r2SCAN+U gives monoclinic Pu$_3$LaK$_4$O$_{12}$ in C2/m an energy of formation of -2.72 eV/atom. DFT (r2SCAN) predicts that orthorhombic Ga$_2$IrLa$_5$ in Pbam has an elastic constant (C11) of 49.9 GPa, an elastic constant (C12) of 39.9 GPa, an elastic constant (C13) of 38.7 GPa, an elastic constant (C22) of 66.9 GPa, an elastic constant (C23) of 41.7 GPa and an elastic constant (C33) of 83.0 GPa. DFT (r2SCAN) predicts that rhombohedral Pd$_{12}$BaSi$_6$ in R$\bar{3}$m has an interband ε2 (0.5 eV) of 64, an interband ε2 (0.75 eV) of 40, an interband ε2 (1 eV) of 27, an interband ε2 (1.25 eV) of 21, an interband ε2 (1.5 eV) of 20 and an interband ε2 (2 eV) of 15. DFT (r2SCAN) gives tetragonal GaYLa$_2$O in P4/mmm a reflectance (450 nm) of 54 %, a reflectance (550 nm) of 56 %, a reflectance (633 nm) of 63 % and a reflectance (650 nm) of 64 %.